DFT results

Nitrogen replacing oxygen next to lanthanum replacing zirconium in monoclinic ZrO2 (P21/c) (charge +1, spin 1/2, on the O site with 3 Zr at a mean 2.09 Å, about C1 symmetry, nucleus: Zr with 6 O at 2.06 to 2.29 Å and 1 N at 2.31 Å, 2.31 Å from the atom with the most spin) was studied in DD-PBE0 on HSE06 geometries, where its quadrupole coupling eQVzz/h of ⁹¹Zr equals 35.5 MHz and its net spin on the atom (in its Voronoi cell) equals -0.007 electrons.